First-principles data

| Formula | Symmetry | Functional | Density of states within about 0.2 eV of the Fermi level [states/eV per atom] |
|---|---|---|---|
| rhombohedral TaNTe | R3̄m | optPBE-vdW | 0.314 |